Computed values

According to r2SCAN+rVV10, lead bromochloride [Pnma, No. 62] has a highest zone-centre vibrational wavenumber excluding the longitudinal-optical (LO) shift of 199 cm-1, a position of the strongest Raman peak between 120 and 400 cm⁻¹ of 154 cm-1, a Raman scattering efficiency of the strongest peak in the 120–400 cm⁻¹ range of 383.3 10⁻⁹ per cm and steradian, a combined scattering efficiency of all Raman peaks from 120 to 400 cm⁻¹ (longitudinal optical phonons omitted) of 573.0 10⁻⁹ per cm and steradian and an integrated intensity of the strongest Raman peak between 120 and 400 cm⁻¹ relative to the whole spectrum of 24 %.
According to r2SCAN+rVV10, Bi1 Cs2 I6 Tl1 [R-3, No. 148] has an E_f of -1.1 eV per atom.
According to GGA-PBEsol, calcium metatantalate [Pmc2_1, No. 26] has a ρ of 7.15 g/cm^3.
According to HSE, Cs1 F5 H1 P1 [P1, No. 1] has a calculated band gap E_g of 9.3 eV.
In the lab, Rh2O3 (R-3c) shows a density of 8.2 g/cm³ (hexagonal, 298 K). According to r²SCAN, corundum-type rhodium(III) oxide has a ρ of 7.97 g/cm^3 and an E_coh of 4.77 eV per atom.
At the r²SCAN level, sodium trititanate [P2_1/m, No. 11] shows a wavenumber of the strongest IR band of 432 cm-1, an integrated molar absorption coefficient of the strongest IR line of 3520 km/mol per formula unit, a volume-normalised total infrared band strength of 103.89 km/mol per Å³, a relative contribution of the strongest band to the total infrared intensity of 23 % and a highest zone-centre vibrational wavenumber excluding the longitudinal-optical (LO) shift of 910 cm-1.
At the r²SCAN level, Ag1 La1 O3 [Pnma, No. 62] shows a ρ of 6.87 g/cm^3, an energy relative to the most stable decomposition products of 58 meV/atom and an E_coh of 5.00 eV per atom.
According to r²SCAN, Ba3Ge2S [Cmmm] has an E_f of -1.2 eV per atom.